DFT results

formula & space group & system & method & remark & ionization potential [eV] & experiment \\
\hline
GaAlSb2 & P-4m2 & (100) surface, 10.9 Å film & PBEsol & - & 4.68 & - \\
LaYO3 & C2/m & (001) surface, 5.7 Å film & LDA & - & 5.23 & - \\
HfO$_{2}$ & - & film, in (100) orientation,, ≈12 Å thick, O → S substitution at the outermost O sites & HSE06@PBE & - & 7.12 & - \\
Sc$_{2}$SeTe$_{2}$ & - & isolated sheet & PBE & doubtful & 5.44 & - \\
MgTaNbO$_{6}$ & P$\bar{4}$2$_{1}$m, no. 113 & (100) slab, 7.1-Å-thick slab & vdW-DF-cx & - & 7.78 & - \\
Mg4Zn3O7 & C2/m & (100) surface, 9.5 Å film & r²SCAN & - & 4.43 & - \\
Ge$_{2}$SiC & P3m1, no. 156 & (11$\bar{2}$0) slab, 7.2-Å-thick slab & PBEsol & - & 4.73 & - \\
arsenolamprite (As) & - & isolated sheet, layer number N = 1 & LDA & - & 4.89 & - \\
Sc$_{5}$AlN$_{6}$ & C2/m, no. 12 & (100) slab, 20.1-Å-thick slab & LDA & - & 3.77 & - \\
AgCuGa$_{2}$O$_{4}$ & P$\bar{6}$m2, no. 187 & (11$\bar{2}$0) slab, 7.5-Å-thick slab & SCAN & - & 4.77 & - \\
GeP & C2/m, no. 12 & isolated sheet, thickness of 2 layers & HSE06@PBE & - & 5.12 & - \\
Nb2S5 & C2 & (100) surface, 11.7 Å film & HSE06+D3(BJ) & - & 6.88 & - \\
SiS$_{2}$ & Pa$\bar{3}$, no. 205 & (001) slab, 11.4-Å-thick slab & PBEsol & doubtful: the cells may differ in a second way, such as a distortion that only some of them made, so their differences needn't come from the stated change & 5.44 & - \\
MoS$_{2}$ & - & isolated sheet & PBE & - & 5.97 & - \\
SnGe3 & P-3m1 & (10-10) surface, 14.4 Å film, hydrogen-capped & LDA & - & 3.95 & - \\
LiP5 & Pna21 & (100) surface, 5.2 Å film & PBE & - & 4.57 & - \\
CsCl-type CsAu & - & (110) slab, 15.5-Å-thick slab & PBE & - & 3.79 & CsAu (Pm-3m): ionisation energy 4 eV (photoemission threshold) \\
InAl$_{2}$N$_{3}$ & Cmc2$_{1}$, no. 36 & (110) slab, 9.8-Å-thick slab & PBE & - & 5.38 & - \\
In5GaTe6 & - & sheet & PBEsol & - & 5.41 & - \\
InGaAlP$_{3}$ & P3m1, no. 156 & (11$\bar{2}$0) slab, 8.0-Å-thick slab & r²SCAN & - & 5.72 & - \\
MoSSe & P$\bar{3}$m1, no. 164 & isolated sheet, thickness of 3 layers & r²SCAN & doubtful & 5.43 & - \\
chalcopyrite MgGeP$_{2}$ & - & (110) slab, 6.1-Å-thick slab & PBEsol & - & 5.31 & - \\
AlGa$_{5}$Se$_{3}$S$_{3}$ & - & neutral antisite selenium on the gallium sublattice (Se$_{\mathrm{Ga}}$) (next to 1 Al, 2 S and 1 Se) in a sheet, calculated in a cell of 36 atoms & LDA & doubtful & 5.63 & - \\
layered hexagonal AlN & P63/mmc & (10-10) surface, 11.4 Å film & r²SCAN & - & 4.80 & AlN (P63mc): ionisation energy 9.5 eV (air-exposed epitaxial film, unchanged after sputter and anneal, synchrotron ARUPS) \\